DFT results

CdZnSiO4 (Pmma) was studied in PBEsol (remark: doubtful: it includes the strain energy of another functional's geometry), where its E_f equals -1.8 eV atom⁻¹.
Within PBE, Sc3InAlN5 (Cm, no. 8) (+1.2% equibiaxial strain in (100)) is found to have a directional harmonic mean hole mass ⟨1/m_h*⟩⁻¹ of 0.478 m_e, a strain energy of 3.907 meV per atom and a mean biaxial stress (tension positive) of 4.730 GPa.
Within PET-MAD-S 1.6 (machine-learned potential), Li2ZrWO6 (R3, no. 146) (remark: without LO-TO splitting) is found to have a highest optical phonon frequency at Γ of 889 1/cm.
SnSi5Ge6 (Pm, no. 6) (uniaxial [100] strain of -1.6%) was studied in r²SCAN, where its directional harmonic mean hole mass ⟨1/m_h*⟩⁻¹ equals 0.156 m_e, its strain energy equals 2.700 meV per atom and its uniaxial normal stress (compression negative) equals -2.327 GPa.
tetragonal silver indium sulfide was studied in optB88-vdW (remark: doubtful: the gap is so narrow that the bands may be inverted), where its directional harmonic mean hole mass ⟨1/m_h*⟩⁻¹ equals 0.170 m_e.
Sc2In2AlN5 (I4mm, no. 107) was studied in PBE, where its E_f equals -0.8 eV atom⁻¹.
InGa5P6 (P3m1) was studied in PET-OMAD-S (machine-learned potential), where its atomic volume equals 21 Å³ per atom.
lithium hexafluoroarsenate (LiAsF6) (R-3, no. 148) (uniaxial [11-20] strain of -1%) was studied in PBEsol, where its lowest zone-centre optic mode frequency (negative when imaginary) equals 85.90 1/cm, its average high-frequency dielectric constant equals 2.068 and its static refractive index n(0) averaged over directions equals 1.438.
HfZrSi2O8 (I-4m2, no. 119) (sheared by +4.5% between the [110] and [001] axes) was studied in PET-OMat-S+D3(BJ) (machine-learned potential), where its strain energy equals 7.388 meV per atom and its shear stress equals 4.808 GPa.
Within PBE, V2NiB (I-4, no. 82) is found to have an atomic volume of 11 Å³ per atom.
cubic cesium lead fluoride (Pm-3m, no. 221) (-1% equibiaxial strain in (001)) was studied in PBE, where its strain energy equals 1.800 meV per atom and its mean biaxial stress (tension positive) equals -0.943 GPa.
PbGe2WO8 (Cmm2, no. 35) was studied in TPSS, where its density of electronic states g(E) within roughly 0.4 eV on either side of the Fermi level equals 0.219 states/eV per atom.